DFT results

Hf3Sc2C4P [R3m, #160] / PW91 / density of states within about 0.2 eV of the Fermi level 0.268 states/eV per atom
wurtzite SiGe / GFN1-xTB (tight binding) / lowest optical phonon at the zone centre (negative if imaginary) 62.11 cm⁻¹
Cd5HgS3Te3 [P3m1], -1% biaxial strain in the (11-20) plane / DFT (r2SCAN) / lattice constant a 4.383 Å / lattice constant c 21.43 Å / density 5.724 g/cm³ / mean distance to the nearest neighbour 2.615 Å / shortest distance from S to its first shell of neighbours 2.533 Å / longest distance from S to its first shell of neighbours 2.647 Å
Ta3CN2 [Amm2, #38], -1.2% biaxial strain in the (001) plane / DFT-PBEsol / lattice constant a 2.877 Å / lattice constant b 9.043 Å / lattice constant c 5.218 Å / density 14.26 g/cm³ / mean distance to the nearest neighbour 2.080 Å / shortest distance from C to its first shell of neighbours 2.077 Å